Simulation summary

- Ga$_4$Al$_2$P$_3$As$_3$ (P$\bar{4}$m2): DFT-HSE06 computed widest gap near the Fermi level 1.937 eV, computed gap between filled and empty levels 1.937 eV
- SrAg2InGa (Imm2): PET-OMat-S (machine-learned potential) energy of formation -0.31 eV/atom
- SnGe$_3$Si$_{12}$ (Cm), neutral Sn antisite on the Ge site (site 3 of 3), 48-atom host supercell, chemical potentials taken from the elemental phases: DFT-r2SCAN defect formation energy 0.52 eV
- AcSCl (110) (F$\bar{4}$3m), 22.1 Å thick film: DFT-r2SCAN ionization energy 5.17 eV
- VHf$_3$NbC$_5$, (010) slab, roughly 9 angstroms thick, using the ordered phase's crystallographic axes, outermost niobium atoms replaced by titanium: DFT-r2SCAN density of states within about 0.2 eV of the Fermi level 0.286 states/eV per atom
- MgHgZnTe$_3$ (010) (Cm), 4.5 Å thick film: DFT-r2SCAN ionization energy 5.67 eV
- FeNi2W (P4/mmm): DFT-r2SCAN (remark: doubtful: the cell and its end members may not have kept one structure) energy of mixing from Fe3W and Ni3W in the Pm-3m structure -58.78 meV/atom
- CaPb$_2$Br$_6$ (C2/m): r²SCAN+rVV10 mean spacing of the layers 5.854 Å